First-principles data

gas-phase TS for protolytic formation of Ga(C2H5)2Cl from Ga(C2H5)3 and HCl with release of C2H6, reaction path with spin multiplicity 1 | ωB97X-D3(BJ) | Ga-C distance (breaking bond): 2.10 Å | Ga-C Mayer bond order (breaking bond): 0.73 | H-Cl distance (breaking bond): 1.46 Å | H-Cl Mayer bond order (breaking bond): 0.61 | Ga-Cl distance (forming bond): 2.60 Å | Ga-Cl Mayer bond order (forming bond): 0.34
post-reactive complex for Ga(CH3)3 + SiH2I2 → Ga(CH3)2I + SiH2ICH3 (ligand exchange, gas phase), singlet state | ωB97X-D3(BJ) | Ga-C distance (bond that the reaction breaks): 4.20 Å | Ga-C Mayer bond order (bond that the reaction breaks): 0.00 | Si-I distance (bond that the reaction breaks): 3.92 Å | Si-I Mayer bond order (bond that the reaction breaks): 0.03 | Ga-I distance (bond that the reaction forms): 2.53 Å | Ga-I Mayer bond order (bond that the reaction forms): 0.91
homogeneous gas reaction in which Ga(CH3)3 and SiH2Cl2 swap ligands to yield GaH(CH3)2 and SiHCl2CH3 | ωB97X-D3(BJ) | Ga-C distance (reacting bond in the first reactant): 1.97 Å | Ga-C Mayer bond order (reacting bond in the first reactant): 1.03 | Hirshfeld charge on the Ga in the first reactant: 0.52 e | Si-H distance (reacting bond in the second reactant): 1.47 Å | Si-H Mayer bond order (reacting bond in the second reactant): 0.94 | Hirshfeld charge on the Si in the second reactant: 0.35 e
gaseous GaMe3(NCMe), NCMe: acetonitrile | PBE0-D3(BJ) | Ga-C distance (centre to ligand): 1.979 Å | Ga-N distance (centre to ligand): 2.228 Å | intrinsic atomic orbital charge on the central Ga: 0.85 e | Bader charge on the central Ga: 1.38 e
gaseous GaMe2(PH3)⁺, singlet, cation of: dimethyl(phosphine)gallium | ωB97X-D3(BJ) | Ga-C distance (center to ligand): 1.929 Å | Ga-P distance: 2.513 Å | C-Ga-C angle: 148 degrees | C-Ga-P angle: 106 degrees
gaseous GaMe(NHtBu), name: (tert-butylamido)(methyl)gallium | ωB97X-D3(BJ) | Ga-C distance (center to ligand): 1.995 Å | Ga-N distance: 1.837 Å | C-Ga-N angle: 115 degrees
gaseous GaEt3(AsH3) | PBE0-D3(BJ) | Ga-C distance (centre to ligand): 1.986 Å | Ga-As distance (centre to ligand): 2.793 Å | intrinsic atomic orbital charge on the central Ga: 0.70 e | Bader charge on the central Ga: 1.25 e
gaseous GaMe3(PH3) | PBE0-D3(BJ) | Ga-C distance (centre to ligand): 1.980 Å | Ga-P distance (centre to ligand): 2.641 Å | intrinsic atomic orbital charge on the central Ga: 0.74 e | Bader charge on the central Ga: 1.29 e
gaseous Ga(iPr)2, name: diisopropylgallium | ωB97X-D3(BJ) | Ga-C distance (center to ligand): 2.021 Å | C-Ga-C angle: 116 degrees
gaseous GaMe(NH3)⁺, doublet, cation of: ammine(methyl)gallium | ωB97X-D3(BJ) | Ga-C distance: 1.982 Å | Ga-N distance: 2.141 Å | C-Ga-N angle: 107 degrees
gaseous Ga(iPr)2⁻, singlet, anion of: diisopropylgallium | ωB97X-D3(BJ) | Ga-C distance (center to ligand): 2.111 Å | C-Ga-C angle: 98 degrees
intermediate formed when Ga(CH3)3 undergoes gas-phase ligand exchange with TiCl4 to yield Ga(CH3)2Cl and Ti(CH3)Cl3, on the singlet surface, new bonds made with the old ones still present | ωB97X-D3(BJ) | Ga-C distance (bond that the reaction breaks): 2.07 Å | Ga-C Mayer bond order (bond that the reaction breaks): 0.63 | Ti-Cl distance (bond that the reaction breaks): 2.40 Å | Ti-Cl Mayer bond order (bond that the reaction breaks): 0.74 | Ga-Cl distance (bond that the reaction forms): 2.38 Å | Ga-Cl Mayer bond order (bond that the reaction forms): 0.44
gaseous GaMeCl2⁻, doublet, anion of: dichloro(methyl)gallium | ωB97X-D3(BJ) | Ga-C distance: 2.013 Å | Ga-Cl distance (center to ligand): 2.289 Å | smallest C-Ga-Cl angle: 106 degrees | largest C-Ga-Cl angle: 107 degrees | Cl-Ga-Cl angle: 106 degrees
the product complex of the gas-phase ligand exchange Ga(CH3)3 + BH3 → GaH(CH3)2 + BH2CH3, singlet | ωB97X-D3(BJ) | Ga-C distance (bond that the reaction breaks): 3.38 Å | Ga-C Mayer bond order (bond that the reaction breaks): 0.00 | B-H distance (bond that the reaction breaks): 1.30 Å | B-H Mayer bond order (bond that the reaction breaks): 0.52 | Ga-H distance (bond that the reaction forms): 1.78 Å | Ga-H Mayer bond order (bond that the reaction forms): 0.42
homogeneous gas reaction in which Ga(CH3)3 and Al(C2H5)3 swap ligands to yield Ga(C2H5)(CH3)2 and Al(C2H5)2(CH3) | ωB97X-D3(BJ) | Ga-C distance (reacting bond in the first reactant): 1.97 Å | Ga-C Mayer bond order (reacting bond in the first reactant): 1.03 | Hirshfeld charge on the Ga in the first reactant: 0.52 e | Al-C distance (reacting bond in the second reactant): 1.96 Å | Al-C Mayer bond order (reacting bond in the second reactant): 1.03 | Hirshfeld charge on the Al in the second reactant: 0.57 e
gaseous GaMe3(AsH3)⁻, doublet, anion of: (arsine)trimethylgallium | ωB97X-D3(BJ) (remark: the ion is at best metastable) | Ga-C distance (center to ligand): 2.020 Å | Ga-As distance: 2.592 Å | smallest As-Ga-C angle: 104 degrees | largest As-Ga-C angle: 108 degrees | C-Ga-C angle: 113 degrees
gaseous GaMe(OH), name: hydroxo(methyl)gallium | ωB97X-D3(BJ) | Ga-C distance: 1.993 Å | Ga-O distance: 1.807 Å | C-Ga-O angle: 113 degrees